Calculated properties

## fluorinated (-111)-oriented surface of monoclinic-phase HfO2 with fluorine at 18.3 atoms per square nanometre, one impact of a neutral 50 eV Ar atom, incident along the normal, on a line that passes 1.88 Å from F 1.8 Å above the top and 1.18 Å from F 1.2 Å above the top, slab at 0 K
r2SCAN meta-GGA results
remark: not checked against measurements; one trajectory, not a mean
lasting energy change (of the relaxed slab and whatever left it, at rest, over the untouched slab and the free projectile): 6.59 eV